| Compound | Symmetry | Theory | Result |
|---|---|---|---|
| Fr$_2$NaLaBr$_6$ | Fm-3m | r2SCAN+rVV10 | mean Bader basin volume (Fr) 46.7 Å³; mean Bader basin volume (Na) 8.9 Å³; mean Bader basin volume (La) 21.0 Å³; mean Bader basin volume (Br) 42.6 Å³ |
| Sr$_3$Rh$_2$Bi$_4$ | C2/m | r2SCAN+rVV10 | mean Bader basin volume (Sr) 20.6 Å³; mean Bader basin volume (Rh) 23.1 Å³; mean Bader basin volume (Bi) 37.6 Å³ |